Calculated properties

Task: estimate the WC result for BaSr3Ca4Sn4 [Pm] (remark: doubtful: it includes the strain energy of another functional's geometry).
Answer: energy of mixing from BaCaSn and SrCaSn in the Pnma structure 2.155 meV/atom

Task: estimate the LDA result for BaSrCa2Sn2 [Pmn21].
Answer: energy of mixing from BaCaSn and SrCaSn in the Pnma structure 3.214 meV/atom